Computed values

HISS gives a Si DB backed by three Si atoms near the Si(001)/SiO₂ interface, interface model 3 (0.8 Å into the Si from interface 2, total charge 0, reaction: Si• + NH3 → Si-NH2 + H) (remark: one path at one site in one model; the bonds that change differ from those named; the released atom ends up bonded, not free; not checked against measurements) a transition-state energy, E_TS, with the bare neutral dangling bond and NH₃ in the gas phase as the energy zero of 1.54 eV.